Computed values

BEEF-vdW gives Mn2FeNi2 (C2/m) (remark: doubtful: it includes the strain energy of another functional's geometry) an energy of mixing from Mn2Fe3 and Mn2Ni3 in the R-3m structure of -34.80 meV/atom.